Computed values

## rhombohedral GaAl$_{4}$P$_{5}$ (space group R3m, No. 160)
GFN1-xTB (tight binding) results
single-crystal elastic constant C44: 33.65 GPa
isotropic Poisson ratio (VRH): 0.265
estimated Vickers hardness (empirical correlation): 5.766 GPa
polycrystalline longitudinal sound velocity: 6.843 km/s
transverse sound velocity v$_{t}$ of the polycrystalline aggregate: 3.868 km/s
Debye temperature (elastic): 459.7 K

## rhombohedral AuPO$_{2}$ (space group R$\bar{3}$m, No. 166)
MACE-MPA-0 (machine-learned potential) results
single-crystal elastic constant C44: 20.90 GPa
isotropic Poisson ratio (VRH): 0.376
polycrystalline longitudinal sound velocity: 4.007 km/s
transverse sound velocity v$_{t}$ of the polycrystalline aggregate: 1.789 km/s
Debye temperature (elastic): 252.9 K